Simulation summary

rev-vdW-DF2 run on In3GaP4 (space group R3m) (remark: doubtful: it includes the strain energy of another functional's geometry) finished: formation enthalpy = -0.2 eV per atom
PET-OMAD-S (machine-learned potential) run on cubic Laves phase Cr2Ta, +2% uniaxial strain along [111], other dimensions held finished: strain energy = 3.883 meV/atom, stress along the uniaxial loading direction (positive for tension) = 4.600 GPa